Task: estimate the r2SCAN result for the (310) surface of NaCa2YFe2Nb2O12 (Cc) (remark: may be polar).
Answer: surface energy 1.16 J m⁻²